Computed values

At the r2SCAN level, the LuRh/Al2O3 interface (remark: a learned potential made the glass) shows a separated-electrode WF of 3.040 eV and an unrelaxed W_sep of 2.951 J/m^2.
At the r2SCAN level, crystalline Rh3Al on amorphous ZrO2 (remark: a learned potential made the glass) shows a separated-electrode WF of 4.859 eV and an unrelaxed W_sep of 1.781 J/m^2.
At the r2SCAN level, the crystalline Ir3Ni/HfO2 interface, interfacial oxygen 4.5 nm⁻² (remark: a learned potential made the glass) shows a separated-electrode WF of 6.158 eV and an unrelaxed W_sep of 1.679 J/m^2.
According to r2SCAN, the Tc3Ti/ZrO2 interface (remark: a learned potential made the glass) has a separated-electrode WF of 3.941 eV and an unrelaxed W_sep of 3.355 J/m^2.
According to r2SCAN, the CoGa/HfO2 interface (remark: a learned potential made the glass) has a separated-electrode WF of 4.331 eV and an unrelaxed W_sep of 0.979 J/m^2.
According to r2SCAN, the crystalline Cu/HfO2 interface, interfacial oxygen 2 nm⁻² (remark: a learned potential made the glass) has a separated-electrode WF of 5.826 eV and an unrelaxed W_sep of 1.962 J/m^2.
At the r2SCAN level, the CoMo/ZrO2 interface (remark: a learned potential made the glass) shows a separated-electrode WF of 4.201 eV and an unrelaxed W_sep of 2.622 J/m^2.
According to r2SCAN, crystalline Cu3W on amorphous HfO2 with 4.5 O/nm² between them (remark: a learned potential made the glass) has a separated-electrode WF of 5.617 eV and an unrelaxed W_sep of 2.669 J/m^2.
At the r2SCAN level, the largely disordered Ca3Hf/ZrO2 interface, interfacial oxygen 4.5 nm⁻² (remark: a learned potential made the glass) shows a separated-electrode WF of 2.956 eV.
According to r2SCAN, OsRu on amorphous Al2O3 (remark: a learned potential made the glass) has a separated-electrode WF of 4.604 eV and an unrelaxed W_sep of 1.722 J/m^2.
At the r2SCAN level, the ZrSi/ZrO2 interface (remark: a learned potential made the glass) shows a separated-electrode WF of 3.456 eV and an unrelaxed W_sep of 2.576 J/m^2.
According to r2SCAN, crystalline TaN on amorphous Al2O3 (remark: a learned potential made the glass) has a separated-electrode WF of 4.884 eV and an unrelaxed W_sep of 1.155 J/m^2.
At the r2SCAN level, the GaSi/HfSiO4 interface (remark: a learned potential made the glass) shows a separated-electrode WF of 4.323 eV and an unrelaxed W_sep of 0.768 J/m^2.
According to r2SCAN, crystalline Mo3Ni on amorphous Al2O3 with 7 O/nm² between them (remark: a learned potential made the glass) has a separated-electrode WF of 5.198 eV and an unrelaxed W_sep of 1.471 J/m^2.
According to r2SCAN, the crystalline Pd/Al2O3 interface, interfacial oxygen 2 nm⁻² (remark: a learned potential made the glass) has a separated-electrode WF of 5.720 eV and an unrelaxed W_sep of 1.222 J/m^2.
At the r2SCAN level, W3Sn on amorphous Al2O3 (remark: a learned potential made the glass) shows a separated-electrode WF of 4.472 eV and an unrelaxed W_sep of 0.614 J/m^2.
According to r2SCAN, the Co3Ti/HfO2 interface (remark: a learned potential made the glass) has a separated-electrode WF of 3.942 eV and an unrelaxed W_sep of 2.918 J/m^2.
According to r2SCAN, the Ni3Ir/HfSiO4 interface (remark: a learned potential made the glass) has a separated-electrode WF of 4.416 eV and an unrelaxed W_sep of 1.162 J/m^2.
According to r2SCAN, HfW on amorphous HfO2 (remark: a learned potential made the glass) has a separated-electrode WF of 3.561 eV and an unrelaxed W_sep of 3.554 J/m^2.
At the r2SCAN level, the Ta3Pt/Al2O3 interface (remark: a learned potential made the glass) shows a separated-electrode WF of 4.107 eV and an unrelaxed W_sep of 2.876 J/m^2.
At the r2SCAN level, the crystalline MoN/HfSiO4 interface, interfacial oxygen 2 nm⁻² (remark: a learned potential made the glass) shows a separated-electrode WF of 4.668 eV and an unrelaxed W_sep of 2.027 J/m^2.
According to r2SCAN, largely disordered Mo3Sr on amorphous HfO2 with 4.5 O/nm² between them (remark: a learned potential made the glass) has a separated-electrode WF of 2.953 eV.
At the r2SCAN level, the Ta3Hf/ZrO2 interface (remark: a learned potential made the glass) shows a separated-electrode WF of 3.781 eV and an unrelaxed W_sep of 3.849 J/m^2.
According to r2SCAN, the crystalline CrNb/ZrO2 interface, interfacial oxygen 2 nm⁻² (remark: a learned potential made the glass) has a separated-electrode WF of 4.531 eV and an unrelaxed W_sep of 3.403 J/m^2.